Computed values

Within LAK on r2SCAN geometries, an In atom (neighbours O at 2.09, 2.10, 2.19, 2.20 and 2.22 Å; nearest metal Zn at 3.25 Å; 3.51 Å from the defect) at an O vacancy (charge +1; the missing O was bonded to 3 Ga; nearest metals Ga at 1.8 Å, Ga at 2.0 Å, Ga at 2.4 Å, Ga at 2.8 Å and Zn at 3.4 Å) in amorphous InGaZnO₄ quenched at 3 K/ps (remark: a learned potential made the glass; this form is never the stable one in HSE06) is found to have an atomic s spin population ρs in the PAW sphere of -0.001 electrons, an on-site p spin magnetisation within the PAW radius of -0.002 electrons and a d contribution to the atomic spin moment inside the PAW sphere of 0.000 electrons. Within r2SCAN+rVV10, O₂/a-SiO₂ with 4.1 surface Si-CH₃ groups per nm² (coverage 0.69 per nm², reacted: CH3O2 (with CH3 from the surface, on Si)) (remark: not checked against measurements; one small patch, and a learned potential made the glass; other products may be lower) is found to have a reactive adsorption energy relative to the gas-phase molecule (negative = exothermic) of -1.64 eV. Within ωB97M-V//ωB97X-D3(BJ), the gas-phase dissociation AlCl3(C2H4)⁺ (in loosely held pieces) → AlCl3⁺ + C2H4 (remark: not checked against measurements; DFT may falsely share the charge between the ion's pieces) is found to have a ΔE of dissociation at 0 K of 1.86 eV. Within optB88-vdW//rev-vdW-DF2, a (111)-oriented PtSi surface in Pnma (outer planes as cut: Pt/Si/Si/Pt at depths of 0.0/0.1/0.2/0.3 Å, axes: 5.7 × 3.6 × 6.0 Å) (remark: not checked against measurements) is found to have a γ_surf of 1.38 J/m². Within HSE06-D3(BJ)//r2SCAN+rVV10, the reaction Mg(C5H5)2(g) + NH2* → NH(MgC5H5)* + C5H6(g) (exchange with a surface group; the two bonds swap partners) at a surface Ga atom on otherwise H-covered In0.25Ga0.75N(0001) (H on three top atoms in four, a neighbouring Ga bears H, 1.11 nm² cell) (remark: not checked against measurements; a barrierless path may exist; a higher saddle may lie on the way; one random arrangement of the alloy; the saddle covers only a later part of the step) is found to have an activation energy referenced to an intermediate of 1.49 eV, a ΔE‡ measured from the infinitely separated reactants of -0.65 eV, an Eb,rev from an intermediate state of 1.29 eV and a ΔE‡_overall, largest rise from any state to a subsequent one, desorption step included of 2.03 eV. Within BEEF-vdW on rev-vdW-DF2 geometries, an ordered monolayer of the thiol C12H10S (R-SH → RS* + ½ H2, R = biphenyl-4-yl) on clean Mo(110) (remark: not checked against measurements; a small difference, which magnifies errors) is found to have a grafting energy per additional molecule between grafting densities of 3.58 and 4.09 nm⁻² (negative = favourable) of -3.1 eV and a grafting energy per additional molecule between grafting densities of 4.09 and 4.77 nm⁻² (negative = favourable) of -2.3 eV. Within r2SCAN+rVV10 on rescaled rev-vdW-DF2 geometries, Ni in place of one Pd atom 2.3 Å below the Pd(111) surface (remark: the same calculation in rev-vdW-DF2 missed its lab check on pure metals; magnetic, but relaxed without spin; reference state: magnetic, but relaxed without spin) is found to have a segregation energy E_seg with respect to the same type of site at a depth of 4.5 Å (negative if this site is favoured) of -0.03 eV. Within a collision-limit estimate on ωB97M(2)//PBE0-D3(BJ), the gas-phase reaction La(allyl)3 → La(allyl)2 + allyl (remark: not checked against measurements) is found to have a log10 of an upper bound on the high-pressure rate constant in s⁻¹ at 200 °C of -13.5, a log10 of an upper bound on the high-pressure rate constant in s⁻¹ at 300 °C of -7.7 and a log10 of an upper bound on the high-pressure rate constant in s⁻¹ at 400 °C of -3.6. The Re_Si defect in diamond cubic Si in Fd3̄m (-1 charge state, 1 × 10²⁰ defects per cm³, at 300 K within the relaxation time approximation, excluding scattering by free carriers) was studied in PBEsol (partly with r2SCAN force constants) + T-matrix and Boltzmann transport (remark: the same calculation in r2SCAN missed its lab check on dopants that give free carriers; from a small supercell, whose images affect the defect strongly), where its ν at 50% cumulative κL equals 2.8 THz and its phonon mean free path at 50% cumulative thermal conductivity equals 100 nm. Within HSE06 (partly with r2SCAN force constants) + T-matrix and Boltzmann transport, Sb on As's site in zinc-blende GaAs in F-43m (neutral, 1e20 defects/cm³) (remark: the same calculation in r2SCAN missed its lab check) is found to have a lattice thermal conductivity κL at 200 K of 56.2 W/mK, a lattice thermal conductivity κL at 400 K of 28.2 W/mK and a lattice thermal conductivity κL at 600 K of 18.5 W/mK. Within PBE0-D3(BJ), gaseous Bi(CF3)3 is found to have an interatomic distance between the central bismuth atom and the carbon atom of the ligand of 2.316 Å, a partial charge on the central Bi from IAO population analysis of 0.66 e and a q_Bader(Bi), central atom of 1.09 e. the reaction SiH* → H* + Si* on Rh(211) was studied in r2SCAN+rVV10//rev-vdW-DF2 (remark: not checked against measurements; the slab's lower magnetic state isn't used), where its surface reaction energy ΔE, each adsorbate in its own cell equals -0.36 eV.